{"formula": "amorphous-phase Na₂Si₂O₅", "case": "one Ar atom, at one cell's bottleneck, in a ring of 2 Na, 4 Si and 6 O atoms, centred 2.13 Å from the nearest atom of the undisturbed glass, closest contact Ar to Na 2.53 Å", "xc": "r2SCAN+rVV10", "remark": "a learned potential made the glass; bonds of the glass change", "hop distance over the barrier [angstrom]": 6.2, "maximum displacement of any glass atom between the initial and final states of the hop [angstrom]": 0.6, "single-hop migration barrier from the shallower site (coarser settings) [eV]": 1.24, "diffusion barrier of that individual hop from its more stable site, with coarser settings [eV]": 1.35}